DFT results

CuC6N2H4SCl (space group Ima2, #46) by r2SCAN+rVV10 shifted to the HSE06 gap → long-wavelength refractive index 2.16, high-frequency dielectric constant 4.67, index of refraction n for 589 nm light 2.27, birefringence in the long-wavelength limit 0.616, optical birefringence at 589 nm 0.756, energy at which direct absorption first reaches 1 per micrometre 1.78 eV
SnCuCe (space group P63mc, #186) by r2SCAN → tin 5s occupation number per atom 1.4, DOS-weighted average of E − EF over occupied Sn 5s states -7.58 eV, tin 5p occupation number per atom 3.1, DOS-weighted average of E − EF over occupied Sn 5p states -2.17 eV